DFT results

Within PBEsol, Sr2ZnBiAs in Cmc21 is found to have a bulk modulus B of 36 GPa. Within PBEsol, SnPbHf2O6 in R3m, rhombohedral is found to have a static dielectric constant κ of 32.6. Within LDA, CaCuPtSi2 in I-4m2, tetragonal ((001) in-plane biaxial strain of -1.2%) is found to have a near-Fermi-level density of states (DOS, window half-width ≈ 0.2 eV) of 0.466 states/eV per atom. Within PBEsol, Co2PdPt5 in I4/mmm, tetragonal is found to have a near-Fermi-level density of states (DOS, window half-width ≈ 0.4 eV) of 1.344 states/eV per atom, a spin polarization around the Fermi energy of -45.71 %, a polycrystalline shear modulus in the Voigt-Reuss-Hill approximation of 103.1 GPa, a VRH Young's modulus of 272.9 GPa, a frequency of the highest optical mode at Γ in the computed cell of 244.6 cm⁻¹ and a largest local spin magnetic moment μ_spin of 1.938 μB. Within r²SCAN, Ti2RhPtPb2 in P-6m2, hexagonal (cell parameters taken from Ti2RhPtAl2) is found to have a near-Fermi-level density of states (DOS, window half-width ≈ 0.2 eV) of 0.576 states/eV per atom. PbBrI in R-3m, rhombohedral (under 3 GPa) was studied in HSE06+D3, where its calculated bandgap equals 2.59 eV. KMgPCl6 in P312, trigonal ((10-10) in-plane biaxial strain of +3.6%) was studied in LDA, where its total energy per atom referenced to zero strain equals 6.215 meV atom⁻¹ and its average in-plane normal stress (+ tensile, − compressive) equals 1.039 GPa. Cs2TiSe3 in Cmcm, orthorhombic ((010) in-plane biaxial strain of -1%) was studied in r²SCAN, where its lowest Γ-point phonon frequency excluding acoustic modes (imaginary reported as negative) equals 27.78 cm⁻¹. Nb2PtNi in P4/mmm was studied in r²SCAN, where its near-Fermi-level density of states (DOS, window half-width ≈ 0.2 eV) equals 0.713 states/eV per atom, its Drude plasma energy ħω_p averaged over directions equals 6.428 eV, its ħω_p,ab equals 6.472 eV, its Drude plasma energy ħω_p along the c axis equals 6.340 eV, its direction-averaged ρλ equals 7.817 10⁻¹⁶ Ω m² and its ab-plane ρ × λ equals 7.701 10⁻¹⁶ Ω m². Within PET-OMAD-S (machine-learned potential), Ca2CN2Cl2 in C2/m is found to have a volume of 17.8 Å³/atom. Within PET-MAD-S 1.6 (machine-learned potential), Al6P5As in P-4m2, tetragonal is found to have a formation energy per atom of -0.71 eV per atom. SrRhGe3 in I4mm (at 5 GPa) was studied in HSE06, where its near-Fermi-level density of states (DOS, window half-width ≈ 0.2 eV) equals 0.268 states/eV per atom. Within WC, Ge2Sn4SiC in Amm2 (+0.8% uniaxial strain along [100]) is found to have a near-Fermi-level density of states (DOS, window half-width ≈ 0.2 eV) of 0.212 states/eV per atom. Within HISS, CuAl2-type RhZr2 is found to have a lowest Γ-point phonon frequency excluding acoustic modes (imaginary reported as negative) of 102.2 cm⁻¹. BaAl5 in P6/mmm, hexagonal was studied in PET-OMat-S (machine-learned potential), where its formation energy per atom equals -0.12 eV per atom. Within HISS, NbW4 in I4/m is found to have a volume of 16.1 Å³/atom. Within SOGGA, ReAlSn in I4mm is found to have a formation energy per atom of -0.08 eV per atom. TaTi3Mo4 in Pmm2, orthorhombic was studied in PET-OMAD-S (machine-learned potential) (remark: doubtful: the cell is unstable against strain in DFT), where its bulk modulus B equals 186 GPa. orthorhombic Cd2SnO4 (+2.25% [001] uniaxial strain, lateral dimensions fixed) was studied in PET-MAD-S 1.6+D3(BJ) (machine-learned potential), where its total energy per atom referenced to zero strain equals 5.319 meV atom⁻¹ and its tension-positive uniaxial stress equals 5.889 GPa. Ba2AlO3Cl in P4/nmm, tetragonal was studied in BEEF-vdW, where its formation energy per atom equals -2.86 eV per atom. HfSn2S4Se2 in Cm (+2.4% biaxial strain in the (001) plane) was studied in PBEsol0, where its calculated minimum direct band gap equals 1.952 eV. Li2SiSe3 in Cc, monoclinic was studied in HSE06, where its calculated bandgap equals 3.55 eV. Co4HfNbSi4 in Cmmm, orthorhombic was studied in RPA@r2SCAN, where its enthalpy of mixing ΔH_mix from the I4/mmm end members Co2HfSi2 and Co2NbSi2 equals -0.935 meV atom⁻¹. MgO2 in Pa-3 (-4.5% biaxial strain in the (001) plane) was studied in r²SCAN, where its volume equals 8.8 Å³/atom.